Computed values

Q: What does r2SCAN+rVV10 give for Y8SbP3Te4 (R-3m)?
A: The interband ε2 (3 eV) is 7.1 and the interband ε2 (5 eV) is 9.4.

Task: estimate the r2SCAN result for YMg4Ag (P-62m).
Answer: interband ε2 (0.5 eV) 81, interband ε2 (0.75 eV) 61, interband ε2 (1 eV) 39, interband ε2 (1.25 eV) 30, interband ε2 (1.5 eV) 24 and interband ε2 (2 eV) 17